* trigonal gadolinium titanium tantalate [P312, No. 149], temperature: 300: HSE06 (remark: without scattering by spins) largest principal value of the lattice thermal conductivity tensor at 300 K (HSE06, phonon BTE) 3.40 W/m-K, average lattice thermal conductivity without isotope scattering at 300 K from the Boltzmann transport equation using HSE06 3.05 W/m-K, 300 K lattice thermal conductivity (LTC) along a from the Peierls–Boltzmann equation using HSE06 3.40 W/m-K, phononic thermal conductivity κph parallel to the crystallographic b axis at 300 K from the BTE at the HSE06 level 3.40 W/m-K, phonon thermal conductivity along c at 300 K from Boltzmann transport calculations with the HSE06 hybrid functional 2.32 W/m-K
* Mg2AsN3 [Cmc21]: HSE06 largest principal value of the lattice thermal conductivity tensor at 300 K (HSE06, phonon BTE) 50.98 W/m-K
* monoclinic copper germanium sulphide [Cc, No. 9]: HSE06 largest principal value of the lattice thermal conductivity tensor at 300 K (HSE06, phonon BTE) 4.45 W/m-K
* monoclinic Mg₃SeS₂ [Cc, No. 9]: HSE06 largest principal value of the lattice thermal conductivity tensor at 300 K (HSE06, phonon BTE) 14.24 W/m-K
* tetragonal CdMgGe₂P₄ [I4̄, No. 82]: HSE06 largest principal value of the lattice thermal conductivity tensor at 300 K (HSE06, phonon BTE) 14.91 W/m-K
* trigonal PbBAsO₅ [P3₁, No. 144], temperature: 300: HSE06 largest principal value of the lattice thermal conductivity tensor at 300 K (HSE06, phonon BTE) 2.22 W/m-K, average lattice thermal conductivity without isotope scattering at 300 K from the Boltzmann transport equation using HSE06 1.17 W/m-K, fraction of the scattering of heat-carrying phonons arising from four-phonon (4ph) processes in an HSE06 Boltzmann transport calculation at 300 K 18.4 %, phonon mean free path at 50% cumulative lattice thermal conductivity at 300 K (BTE, HSE06) 1.9 nm, 300 K lattice thermal conductivity (LTC) along a from the Peierls–Boltzmann equation using HSE06 0.61 W/m-K, phononic thermal conductivity κph parallel to the crystallographic b axis at 300 K from the BTE at the HSE06 level 0.61 W/m-K
* Mg3ZnS4 [P-43m]: HSE06 largest principal value of the lattice thermal conductivity tensor at 300 K (HSE06, phonon BTE) 17.81 W/m-K
* pseudobrookite-type ferrous dititanate, temperature: 300: HSE06 (remark: without scattering by spins) largest principal value of the lattice thermal conductivity tensor at 300 K (HSE06, phonon BTE) 7.96 W/m-K, average lattice thermal conductivity without isotope scattering at 300 K from the Boltzmann transport equation using HSE06 7.26 W/m-K, 300 K lattice thermal conductivity (LTC) along a from the Peierls–Boltzmann equation using HSE06 7.96 W/m-K, phononic thermal conductivity κph parallel to the crystallographic b axis at 300 K from the BTE at the HSE06 level 6.96 W/m-K, phonon thermal conductivity along c at 300 K from Boltzmann transport calculations with the HSE06 hybrid functional 6.82 W/m-K